Simulation summary

TiMo$_{2}$Al (F$\bar{4}$3m, no. 216) by HSE06 → mean density of states in a window of roughly ±0.2 eV centred on E$_{F}$ 0.875 states/eV per atom, mean Fermi velocity ⟨v$_{F}$⟩ 2.941 10⁵ m/s
Y$_{5}$NiTe$_{4}$ (I4/m, no. 87) by PBEsol → volume per atom 27 Å³ per atom
La$_{2}$PdPtGa$_{4}$Al$_{8}$ (I4/mmm, no. 139) by r2SCAN+rVV10 (remark: doubtful: it includes the strain energy of another functional's geometry) → enthalpy of formation -0.7 eV/atom
CuCNS (P63mc), Hg substituting for Cu, 1 in 8 by r2SCAN → a-axis lattice constant 3.905 angstrom, unit cell dimension c 11.02 angstrom, d$_{avg}$ (doped site to nearest atom) 2.429 angstrom, relative change in volume per atom 7.252 %
Sc$_{4}$AsS$_{3}$ (I4/mmm, no. 139), point defect V$_{\mathrm{S}}^{0}$ (site 1 of 2), 32-site supercell, all Δμ = 0 relative to the elemental phases by HSE06 (remark: doubtful: it includes the strain energy of another functional's geometry) → formation energy E$_{f}$ 4.2 eV
Ba2GeTe2F2 (P-4m2), neutral Te-on-Ge antisite, 28-atom cell by r2SCAN → mean outward relaxation of the nearest neighbours around the defect 0.172 angstrom, maximum host-atom displacement 0.201 angstrom
LaNiBi (F-43m), neutral Ni-on-Bi antisite, 24-atom cell, from the pure elements by HSE06 (remark: doubtful: it includes the strain energy of another functional's geometry) → formation energy E$_{f}$ 3.8 eV
La$_{2}$Rh$_{2}$Au (P2/m, no. 10) by LDA (VWN) → mean density of states in a window of roughly ±0.4 eV centred on E$_{F}$ 0.623 states/eV per atom
Ba$_{2}$Zn$_{2}$PAsO (Cm, no. 8) by SevenNet-l3i5 (machine-learned potential) → volume per atom 23 Å³ per atom
SiC (Amm2, no. 38), point defect V$_{\mathrm{C}}^{0}$ (next to 4 Si), cell size N$_{atoms}$ = 48 by DD-r2SCANH → calculated largest gap near E$_{F}$ 1.156 eV, calculated E$_{LUMO}$ − E$_{HOMO}$ 1.156 eV [measured: undoped SiC (3C): band gap 2.3 eV (indirect; same value listed for 0 K and room temperature)]
CaNi$_{4}$O$_{8}$ (R$\bar{3}$m, no. 166) by optPBE-vdW (remark: doubtful: the moment doesn't fit the electron count, so bands are partly filled on this k-mesh) → largest on-site spin moment 1.336 μ_B
Ba2TlPCl2 (P-6m2), (11-20) surface, 8.9 Å film by r2SCAN → ⟨d$_{NN}$⟩ 3.024 angstrom, z$_{max}$ − z$_{min}$ of the slab's atomic positions 6.636 angstrom, shortest interatomic distance 2.914 angstrom
ordered Cs$_{0.5}$Rb$_{0.5}$Li$_{2}$Sb (Pmm2, no. 25), point defect V$_{\mathrm{Sb}}^{0}$ (site 2 of 2), cell size N$_{atoms}$ = 32 by HSE06 (remark: doubtful: the k-mesh, or the interpolation on it, may be too coarse) → calculated largest gap near E$_{F}$ 0.492 eV, calculated E$_{LUMO}$ − E$_{HOMO}$ 0.492 eV
VMn$_{2}$As (Fm$\bar{3}$m, no. 225) by PBEsol → volume per atom 11 Å³ per atom
Be$_{12}$Pd (I4/mmm, no. 139), point defect Cd$_{\mathrm{Pd}}$, substitution level 1/4 by HSE06 → mean density of states in a window of roughly ±0.4 eV centred on E$_{F}$ 0.164 states/eV per atom
Nb4Co5Sb5 (I-4), neutral Sb-on-Co antisite (8-fold site), 28-atom cell, from the pure elements by r2SCAN → formation energy E$_{f}$ 6.6 eV
MgNbCo$_{2}$ (P4/mmm, no. 123) by PBEsol+DMFT → maximum long-time d-shell magnetic moment in the paramagnetic phase 0.333 μ_B, maximum equal-time d-shell moment 1.735 μ_B, quasiparticle mass enhancement factor m*/m$_{b}$ 1.589
In3NAsSb (Imm2), S substituting for N, 1 in 5 by LDA → mean density of states in a window of roughly ±0.4 eV centred on E$_{F}$ 0.176 states/eV per atom
Y$_{3}$Si$_{2}$ (P4/mbm, no. 127), point defect Al$_{\mathrm{Si}}$, x_Al = 12.5% by MS-PBEl → mean density of states in a window of roughly ±0.4 eV centred on E$_{F}$ 0.778 states/eV per atom
Hf$_{3}$Mn$_{2}$Pd (110) surface (P4/mmm, no. 123), t$_{film}$ = 9.0 Å by BEEF-vdW (remark: doubtful: the cells may differ in a second way, such as a distortion that only some of them made, so their differences needn't come from the stated change) → net magnetic moment μ 0.6 μB per atom
SrN6 (Fddd), (010) surface, 5.7 Å film by PBEsol → electron affinity 2.0 eV
ordered Ta$_{2}$Ga$_{0.5}$Al$_{0.5}$C (11$\bar{2}$0) surface (P$\bar{6}$m2, no. 187), t$_{film}$ = 4.6 Å by PBEsol → E$_{vac}$ − E$_{F}$ 3.8 eV
CaY$_{2}$Cu (110) surface (P4/mmm, no. 123), t$_{film}$ = 9.9 Å by HSEsol+SOC → calculated band gap 0.0 eV
MgLa$_{2}$Co$_{2}$ (P4/mbm, no. 127) by PET-OMat-S (machine-learned potential) → c$_{44}$ 27.45 GPa, ν$_{H}$ 0.295, polycrystalline P-wave velocity 3.604 km/s, polycrystalline transverse sound velocity 1.943 km/s, Debye characteristic temperature from elastic data 228.7 K
LaY$_{2}$In$_{3}$ (P4/mmm, no. 123), point defect Hg$_{\mathrm{In}}$ (14-fold site), substitution level 1/12 by MACE-MPA-0 (machine-learned potential) → ΔE$_{sub}$ 0.0 eV
Hf$_{4}$TaNb$_{2}$C$_{7}$ (Cm, no. 8) by WC (remark: doubtful: it includes the strain energy of another functional's geometry) → Hf$_{4}$Nb$_{3}$C$_{7}$–Hf$_{4}$Ta$_{3}$C$_{7}$ mixing energy (C2/m endmembers as reference) -0.738 meV atom⁻¹
Zr3N4 (R-3m) by PBEsol → calculated band gap 1.0 eV [measured: Zr3N4 (cubic Th3P4 type, I-43d): band gap 1.6 eV (direct; spectroscopy combined with theory, soft X-ray spectroscopy)]
AuCu I by PBEsol → mean density of states in a window of roughly ±0.4 eV centred on E$_{F}$ 0.294 states/eV per atom
KTlCdSnTe$_{4}$ (I222, no. 23) by r2SCAN+SOC → enthalpy of formation -0.6 eV/atom
AuCu$_{6}$Sn$_{5}$ (P$\bar{6}$m2, no. 187), point defect Pt$_{\mathrm{Cu}}$ (site 1 of 3), substitution level 1/18 by PBEsol (remark: doubtful) → ΔE$_{sub}$ -1.2 eV
HfNi$_{4}$P$_{2}$ (P4$_{2}$/mnm, no. 136), point defect P$_{\mathrm{Ni}}^{0}$, 28-site supercell, all Δμ = 0 relative to the elemental phases by AM05 (remark: doubtful: it includes the strain energy of another functional's geometry) → formation energy E$_{f}$ 1.3 eV
LaAuIn$_{3}$ (Fmm2, no. 42) by PBEsol → mean density of states in a window of roughly ±0.4 eV centred on E$_{F}$ 0.330 states/eV per atom, G$_{Hill}$ 30.28 GPa, E$_{Hill}$ 79.92 GPa, ν$_{H}$ 0.320, polycrystalline P-wave velocity 3.538 km/s, polycrystalline transverse sound velocity 1.821 km/s